A surface Al atom (bonded to F and 4 O, and to O of the adsorbate; 1.8 Å below the adsorbate-free surface's top heavy atom) beside intact adsorbed MeOH on amorphous Al2O3 with 7.2 F per nm² (coverage 0.90 per nm²) was studied in r2SCAN+rVV10 (remark: one small patch, and a learned potential made the glass; the surface is metastable, as it has a lower form), where its r(Al-F) equals 1.82 angstrom, its minimum Al–O bond length equals 1.84 angstrom, its longest Al–O bond length equals 2.09 angstrom and its Al(surface)-O(adsorbate) bond distance equals 1.93 angstrom.